Computed values

HSE06 at r2SCAN's lattice gives a Mg-on-Si substitution in beta-Si₃N₄ (defect charge 0, Cs point symmetry) a mean distance from Mg to 4 N neighbours (for the defect's Mg) of 1.954 Å.